Calculated properties

amorphous HfO2 with 6.7 OH per nm², surface Hf atom (bonded to 6 O, and to Cl of the adsorbate; 3.1 Å below the adsorbate-free surface's top heavy atom) beside intact adsorbed SiCl4, coverage 0.84 per nm²; HSE06 ΔSCF on r2SCAN+rVV10 geometries (remark: its lab check passed, but had no case like this; one small patch, and a learned potential made the glass; its calibration, in a metal, may not carry over; at best metastable, as a reacted form is lower; less sure for a transition metal in a compound); BE(Hf 4f7/2) relative to E_vac of the surface prior to adsorption (single-line experimental calibration) 21.10 eV